Computed values

| compound | symmetry | system | method | remark | result |
|---|---|---|---|---|---|
| intermetallic TiAgGa2 | P4/mmm | using the ZrAgGa2 cell parameters | DFT-r2SCAN | without LO-TO splitting | highest Γ-point phonon frequency 204 cm-1 |
| MoRhAg | Imm2 | - | HSEsol | - | calculated VBM–CBM gap 0.00 eV |